Q: What does HSE06 give for substitutional nitrogen (N_O) near the interface in an amorphous Al₂O₃-on-InGa₃Zn₂O₈ stack, both layers amorphous (at a depth of 6.3 Å in amorphous InGa₃Zn₂O₈ from interface 1, with 1 Ga, 2 In and 1 Zn nearest neighbors) (remark: one site in one model; the glass itself may hold the carrier; includes a wider rearrangement of the stack; not converged with the cell's size; an unsure charge correction; this method missed its lab check; includes rebonding)?
A: The mass-weighted displacement ΔQ between the charge states (+5/+3) is 29.2 amu^½ Å.